Task: estimate the linear response in r2SCAN result for intermetallic Ba2Ga [I4/mmm].
Answer: λ_ep (r2SCAN, with any SOC correction) 0.41

Q: What does linear response in r2SCAN give for Y2Cu2Si3 [Cmcm] (spin-orbit: if heavy)?
A: The λ_ep (r2SCAN, with any SOC correction) is 0.31.

Task: estimate the linear response in r2SCAN result for Ti10Ge3As3 [P-62m].
Answer: λ_ep (r2SCAN, with any SOC correction) 0.38

Task: estimate the linear response in r2SCAN result for Sr2CaRh [Cmcm].
Answer: λ_ep (r2SCAN, with any SOC correction) 0.18